Calculated properties

Compound, Symmetry, Case, Method, Remark, Result
trigonal ordered Ga0.875Al0.125Te, P3m1, in the unit cell of Ga7AlSe8, rVV10, -, bulk modulus B 73 GPa
monoclinic Sr2Bi2O7, C2/m, -, WC, doubtful: it includes the strain energy of another functional's geometry, heat of formation -1.60 eV/atom
monoclinic AgGe2Te3, C2/c, (010) plane strained biaxially by +1%, LDA, -, mean density of states in a window of roughly ±0.4 eV centred on EF 0.459 states/eV per atom
HgZnSeTe, Pmn21, "+1% uniaxial strain along [100], other dimensions held", Stillinger-Weber (force field), -, strain-induced change in total energy 0.637 meV/atom; stress along the uniaxial loading direction (positive for tension) 0.724 GPa